First-principles data

TaNb2Mo3 (Amm2), (010) surface, 9.6 Å film by PET-OMAD-S (machine-learned potential) -> surface energy 3.2 J/m²
tetragonal TiRhCu$_{2}$ (#139) by rVV10 (remark: doubtful: it includes the strain energy of another functional's geometry) -> E$_{form}$ -0.4 eV per atom
cryolite-type sodium hexafluoronickelate(III), substitutional O impurity at the F site (site 2 of 3), 1-in-24 replacement by DFT (r2SCAN) -> energy of substitution 3.2 eV
tetragonal TaCo$_{3}$ (#139), (100) face, d$_{slab}$ = 3.6 Å by DFT (r2SCAN) -> net spin moment 1.0 μB/atom
orthorhombic La$_{2}$Y$_{3}$Bi$_{4}$Sb (#44) by DFT (r2SCAN) -> average DOS within approximately ±0.4 eV of the Fermi level 0.127 states/eV per atom, mixing energy relative to La$_{5}$Bi$_{4}$Sb and Y$_{5}$Bi$_{4}$Sb in the Immm structure 19.59 meV atom⁻¹
monoclinic ZrTiSe$_{4}$ (#12), ultrathin sheet, 2 layers thick by rev-vdW-DF2 -> vacuum work function 5.5 eV
hexagonal NbMoN$_{2}$ (#194), (11$\bar{2}$0) face, d$_{slab}$ = 4.3 Å by DFT (PBEsol) -> vacuum work function 3.9 eV
Hf3TaNb3C7 (Cm), neutral Nb vacancy (site 3 of 3), 42-atom cell, from the pure elements by hybrid DFT (HSE06) (remark: doubtful: it includes the strain energy of another functional's geometry) -> formation energy E$_{f}$ 8.1 eV
monoclinic Li$_{3}$PS$_{3}$O (#8) by TASK -> electron band mass 1.03 m_0
monoclinic ZrTaSn$_{2}$S$_{8}$ (#10), substitutional Sb impurity at the Sn site (site 2 of 2), 1-in-4 replacement by r²SCAN+D3(BJ) -> a 6.234 Å, b-axis lattice constant 3.584 Å, unit-cell parameter c 11.81 Å, average distance from the dopant site to its 6 nearest neighbors 2.605 Å, lattice volume change on a per-atom basis 0.624 %
monoclinic In$_{3}$AlAs$_{2}$Sb$_{2}$ (#5), substitutional Si impurity at the Al site, 1-in-5 replacement by DFT (LDA) (remark: doubtful) -> energy of substitution 1.1 eV
orthorhombic LaNiGe$_{2}$ (#62) by DFT (PBEsol) -> E$_{form}$ -0.8 eV per atom